{"formula": "rhombohedral ZnInGaO4", "sg": "R3m", "case": "point defect Fe(Ga), modeled as ordered, 1 x 10^20 defects per cm^3 of charge +1 and 4 unpaired spins, ignoring phonon scattering by free carriers, mean over all directions", "xc": "PBEsol (partly with r2SCAN force constants) + T-matrix and Boltzmann transport", "remark": "the same calculation in r2SCAN missed its lab check on dopants that give free carriers; the defect's scattering is probably a little low; leaves out scattering by the defect's spin or reorientation; the change in the bonds probably reaches beyond the atoms calculated; the real, disordered material conducts heat much less well", "lattice thermal conductivity at 300 K with defect scattering from force-constant changes only [W m-1 K-1]": 22.3}
{"formula": "tetragonal GeSi3", "sg": "P-4m2", "case": "point defect Be(Ge), ordered alloy", "xc": "DD-RSH-CAM", "remark": "a further charge may be stable; this method missed its lab check", "most positive stable charge state [e]": 0.00, "lowest thermodynamically stable charge state [e]": -2}
{"formula": "bare molybdenum(110) versus amorphous HfO2, OH coverage 6.7 nm⁻²", "case": "initial uptake of tetrakis(dimethylamido)hafnium after the inhibitor butylphosphonic acid (100 Pa; a full layer wherever it stays), precursor pressure of 10 Pa", "xc": "transition-state theory on rev-vdW-DF2//r2SCAN+rVV10 (no better than guessing on published processes)", "remark": "this method missed its lab check on sticking probabilities; first steps on ideal surfaces, not a film's selectivity; one patch of a glass that a learned potential made; this approach missed its lab check on selectivity; uptake on HfO2 is rough; uptake on Mo(110) may be too low", "lg of the substrate-to-substrate uptake rate ratio, Mo(110) divided by HfO2, T = 150 °C": -62.6, "lg of the substrate-to-substrate uptake rate ratio, Mo(110) divided by HfO2, T = 250 °C": -50.3}
{"formula": "formation of [WO(O2)3]²⁻ and 2 H2O from [WO(O2)2(OH)2]²⁻ and H2O2 in aqueous solution", "case": "ligand, in any protonation state: peroxide", "xc": "PBE0-D3(BJ)/SMD//B3LYP-D4 with 12 explicit outer waters", "remark": "not checked against measurements, and ωB97M-V/SMD's mean absolute error on binding constants is 1.8 log units", "log_10 K (25 °C)": 5.7}
{"formula": "wurtzite AlN with B on 4.17% of the cation sites", "case": "stress-free, one quasi-random Al46B2N48 cell", "xc": "r²SCAN", "remark": "not checked against measurements", "lattice constant a [angstrom]": 3.086, "unit-cell edge c [angstrom]": 4.946}
{"formula": "bixbyite In2O3", "sg": "Ia-3", "case": "point defect N(O), charge -1, atom: O with 4 In at 2.14 to 2.30 Å, 2.9 Å from the defect", "xc": "r²SCAN", "ground-state Bader charge of O [e]": -1.29, "Bader charge difference Δq of O (defective minus pristine crystal) [e]": 0.00}
{"formula": "gaseous MgCp(OtBu)", "xc": "PBE0-D3(BJ)", "shortest center-to-ligand Mg-C distance [angstrom]": 2.300, "longest Mg–C coordination distance at the Mg center [angstrom]": 2.304, "Mg-L bond length (L bound through O) [angstrom]": 1.766, "intrinsic atomic orbital charge on the central Mg [e]": 1.76, "Bader partial charge on the Mg centre [e]": 1.73}
{"formula": "freestanding (011)-oriented ZrO2 thin film 12 cation layers thick, cut from the ferroelectric orthorhombic Pca2_1 phase", "case": "Ps along c, 1×2 surface mesh, O²⁻ added to and removed from the positive and negative faces respectively, 1 each per 76 Å² cell", "xc": "one-shot HSE06 on r2SCAN+rVV10 orbitals and geometries", "remark": "this method missed its lab check; the k-mesh can miss a band edge", "depth of the bulk valence band maximum below the vacuum level of the positive polar face [eV]": 7.01, "ionization energy from the bulk VBM at the negative polar surface [eV]": 7.09}